DFT results

At the HSE06 level, an Y dopant on a Zr site neighboring an Y dopant on a Zr site (Y_Zr–Y_Zr) in zirconium silicate (space group No. 141) shows a binding energy of the complex (EF at the VBM, energy cost of separating the pair) of 0.28 eV, a binding energy of the complex (EF at midgap, energy cost of separating the pair) of -0.33 eV, a binding energy of the complex (Fermi level at the host's own trapped electron's level, energy cost of separating the pair) of -0.33 eV and a binding energy of the complex (neutral defects, energy cost of separating the pair) of 0.36 eV.
According to r²SCAN with HSE06 band edges, Al on Zn's site in Zn2Ti3O8 (space group P4332) (remark: further charges may be stable) has a zero-phonon line energy E_ZPL for capture of a hole by the defect with charge 0 of 4.02 eV, a reorganisation energy λ for hole capture by a centre of charge 0 of 0.78 eV, a mean energy of the phonons coupled to hole capture by a centre of charge 0 of 77 meV, a HR factor S, lower limit (h⁺ capture, charge state 0) of 10.1, a classical barrier ΔEb for non-radiative hole capture in the 0 charge state of 3.39 eV and an emission maximum assuming radiative hole capture by a center of charge 0 of 3.25 eV.
At the r2SCAN level, the (100) surface of Pb2O3 (space group P21/c) (ending in Pb over O and O) shows an outward displacement of the outermost Pb atoms relative to the slab centre of -0.15 Å.
According to r²SCAN+rVV10 with HSE06 band edges, a Mo vacancy (V_Mo) in WMo3Se8 (space group No. 187) (site 2h at 1/3 2/3 0.25) (remark: further charges may be stable) has an emission FWHM at room temperature for electron capture in charge state 0 of 0.21 eV.
At the r²SCAN+rVV10 level, a (001) slab of Ag2Ga2Te3Se (space group No. 5) (outermost layer Te, subsurface Ga and, on the other side, outermost layer Ag, subsurface Te) shows an average surface energy of 0.45 J/m² and a mean direction-averaged surface stress (tensile positive) of 0.2 N/m.
According to r²SCAN with HSE06 band edges, O vacancy in epsilon-Ag2V4O11 (space group C2/m) (site 4i at 0.18 0 0.02) (remark: further charges may be stable) has a double donor level (2+/+) above Ev of 1.49 eV and a double donor level (2+/+) below Ec of 0.41 eV.
According to HSE06, a C dopant on an O site (C_O) in α-beryllium oxide has a spectral width of the emission at room temperature (h⁺ capture, initial q = -2) of 0.92 eV.
According to r²SCAN with HSE06 band edges, N on O's site in LuBi3O6 (space group R-3) (site 18f at 0.05 0.2 0.39, in the growth that favours it most) (remark: further charges may be stable) has an E_form at the VBM (q = +1) of 2.36 eV and an E_form at the VBM (q = -1) of 4.28 eV.